wurtzite zinc telluride (space group P63mc, hexagonal), +0.75% strain applied along the [11-20] axis
functional: r²SCAN
energy relative to the unstrained cell: 0.314 meV/atom
uniaxial stress, positive in tension: 0.505 GPa

LaLuCu2O2Se2 (space group P4mm, tetragonal), (100)-plane biaxial strain: +1%
functional: MACE-MPA-0 (machine-learned potential)
energy relative to the unstrained cell: 1.382 meV/atom
mean in-plane stress, positive in tension: 1.258 GPa

LaSe2 (space group Immm), +0.75% biaxial strain in the (010) plane
functional: vdW-DF3-opt2
energy relative to the unstrained cell: 0.780 meV/atom
mean in-plane stress, positive in tension: 0.621 GPa

TeO2 (space group Fdd2), +2% uniaxial strain along [010], other dimensions held
functional: PBEsol
remark: doubtful: it relaxed to a cell whose proportions differ from the given one's by over 8%
energy relative to the unstrained cell: 2.409 meV/atom
uniaxial stress, positive in tension: 2.717 GPa

B3 beryllium selenide, (111)-plane biaxial strain: -2.4%
functional: r²SCAN
energy relative to the unstrained cell: 12.91 meV/atom
mean in-plane stress, positive in tension: -5.137 GPa

SrZnOTe (space group P63mc, hexagonal), (10-10)-plane biaxial strain: +0.75%
functional: PBEsol
energy relative to the unstrained cell: 0.686 meV/atom
mean in-plane stress, positive in tension: 0.636 GPa

Si7C (space group Pmm2, orthorhombic), -2.4% strain applied along the [100] axis
functional: PET-MAD-S 1.6 (machine-learned potential)
energy relative to the unstrained cell: 4.578 meV/atom
uniaxial stress, positive in tension: -3.595 GPa

rutile germanium oxide (space group P42/mnm, tetragonal), +1.6% strain applied along the [001] axis
functional: rigid-ion Morse (force field)
energy relative to the unstrained cell: 3.334 meV/atom
uniaxial stress, positive in tension: 7.021 GPa

W8NbMo (space group P-1), -1.5% biaxial strain in the (001) plane
functional: r²SCAN
energy relative to the unstrained cell: 11.50 meV/atom
mean in-plane stress, positive in tension: -7.939 GPa

TeAsCl (space group P63mc, hexagonal), under uniaxial strain of +2.4% in the [1-100] direction, other dimensions fixed
functional: rVV10
energy relative to the unstrained cell: 3.373 meV/atom
uniaxial stress, positive in tension: 1.602 GPa

Ba3Lu4O9 (space group R32, rhombohedral), under +1.8% shear between [11-20] and [1-100]
functional: PBEsol
energy relative to the unstrained cell: 0.945 meV/atom
shear stress: 1.059 GPa

ordered MgS0.8Te0.2 (space group I-4m2, tetragonal), (001)-plane biaxial strain: +1.5%
functional: LDA
energy relative to the unstrained cell: 1.007 meV/atom
mean in-plane stress, positive in tension: 0.420 GPa

Al4SiGe3P4 (space group Cm), +1% biaxial strain in the (001) plane
functional: r²SCAN
energy relative to the unstrained cell: 2.430 meV/atom
mean in-plane stress, positive in tension: 1.813 GPa

β-lead(IV) oxide, +2.4% biaxial (100) strain at constant perpendicular cell length
functional: HSE06
energy relative to the unstrained cell: 16.70 meV/atom
mean in-plane stress, positive in tension: 7.480 GPa

GaAl2P2Sb (space group I-4m2, tetragonal), -1.2% strain applied along the [001] axis
functional: vdW-DF-cx
energy relative to the unstrained cell: 0.747 meV/atom
uniaxial stress, positive in tension: -0.851 GPa

ordered Mg0.5Cd0.5S (space group P-4m2, tetragonal), (001)-plane biaxial strain: -1.2%
functional: mBEEF
energy relative to the unstrained cell: 1.498 meV/atom
mean in-plane stress, positive in tension: -0.744 GPa

Lu3CuO6 (space group P-1, triclinic), under uniaxial strain of +3% in the [100] direction, other dimensions fixed
functional: PBEsol
energy relative to the unstrained cell: 8.099 meV/atom
uniaxial stress, positive in tension: 6.974 GPa

Cu3PSe4 (copper selenophosphate) (space group P-43m, cubic), (001)-plane biaxial strain: +1%
functional: HSE03
energy relative to the unstrained cell: 0.914 meV/atom
mean in-plane stress, positive in tension: 0.696 GPa

2H-copper(I) aluminate (space group P63/mmc, hexagonal), (11-20)-plane biaxial strain: -3.6%
functional: r²SCAN+D3(BJ)-ATM
energy relative to the unstrained cell: 44.34 meV/atom
mean in-plane stress, positive in tension: -21.18 GPa

SrRu2O6 (space group P-31m), -1.5% biaxial strain in the (0001) plane
functional: r²SCAN
energy relative to the unstrained cell: 5.054 meV/atom
mean in-plane stress, positive in tension: -3.755 GPa

NaBi2TaO6 (space group R3, rhombohedral), (10-10)-plane biaxial strain: +1.5%
functional: r²SCAN
energy relative to the unstrained cell: 1.395 meV/atom
mean in-plane stress, positive in tension: 1.015 GPa

ZnSiN2 (zinc silicon nitride) (space group P3m1, trigonal), +1.5% strain applied along the [11-20] axis
functional: MACE-MPA-0 (machine-learned potential)
energy relative to the unstrained cell: 1.782 meV/atom
uniaxial stress, positive in tension: 3.463 GPa

C15 TiCo2, (110)-plane biaxial strain: +3%
functional: PET-MAD-S 1.6 (machine-learned potential)
energy relative to the unstrained cell: 22.03 meV/atom
mean in-plane stress, positive in tension: 9.380 GPa

Ca2MgPAs (space group Cmc21, orthorhombic), +2.4% biaxial (010) strain at constant perpendicular cell length
functional: LDA
energy relative to the unstrained cell: 10.19 meV/atom
mean in-plane stress, positive in tension: 2.854 GPa